First-principles data

hexagonal CdMg (P-6m2, hexagonal)
functional: DFT-r2SCAN
calculated E_gap: 0.00 eV

HfSeTe (P-6m2), -1.5% biaxial strain in the (0001) plane, other dimensions held
functional: rev-vdW-DF2
calculated E_gap: 0.00 eV

trigonal Pt2TlS3 (P-3m1, trigonal), +1.5% (0001) biaxial strain, out-of-plane dimension fixed
functional: HSE06@PBE
calculated E_gap: 1.66 eV

trigonal magnesium orthosilicate (P-3m1, trigonal), -1% axial strain in the [0001] direction
functional: HSE06@PBE
calculated E_gap: 6.66 eV
experiment: unstrained Mg2SiO4 (forsterite, Pnma): band gap 8.7 eV (300 K, normal-incidence specular reflectance)